Computed values

gaseous WOI3 by PBE0-D3(BJ) → W-I distance (centre to ligand) 2.599 Å, W-O distance (centre to ligand) 1.668 Å, intrinsic atomic orbital charge on the central W 1.06 e, Bader charge on the central W 1.86 e
gaseous WI by PBE0-D3(BJ) → W-I distance (centre to ligand) 2.604 Å, intrinsic atomic orbital charge on the central W 0.34 e, Bader charge on the central W 0.46 e